Formula & System & Functional & Remark & Result \\
\hline
clean (2 × 1) Si(001) surface & band of the antisymmetric C-H stretch of CH3 bonded to Si (2 modes per cell) at the reacting site after the step SiH3CH3(g) → SiH2CH3* + H* (at neighbouring atoms of two dimers in one row (bare Ge and bare Ge)), 2.4 nm² surface cell & DFT-PBEsol & not checked against measurements; the product may have lower forms; rough, from few k-points & infrared intensity (per cell, summed over both in-plane directions) 0.4 km/mol \\
amorphous SiO2 with 4.1 OH per nm² & band of the Si-O stretch of OH bonded to Si (mixed with the motion of the slab's own bonds; the lower in wavenumber of 2 such; one mode per cell) at the reacting site before the step O-H* + Si2Cl6 → O-Si(SiCl3)Cl2* + HCl (SiCl3 = trichlorosilyl), 1.5 nm² cell & DFT-PBEsol & not checked against measurements; one small patch, and a learned potential made the glass; less sure, as it couples to atoms that were held & infrared intensity (per cell, field normal to the surface) 6.9 km/mol \\